amorphous InGaZnO₄ (a-InGaZnO₄), Ga atom (bonded to 4 O; to 5 O without the defect; 2.86 Å from the defect) at an O vacancy holding two H (charge 0; as two H on metals; the missing O was bonded to 1 Ga and 3 Zn; nearest metals Zn at 1.7 Å, Zn at 1.9 Å, Zn at 2.5 Å, Ga at 3.1 Å and In at 3.4 Å)
functional: DFT-r2SCAN
remark: not checked against measurements; a learned potential made the glass; with the core hole its sign may differ
Ga 1s binding energy shift in the initial-state approximation, relative to the Ga mean in the pristine film: -0.03 eV
initial-state ΔBE(Ga 1s) vs. the same atom without the defect: -0.12 eV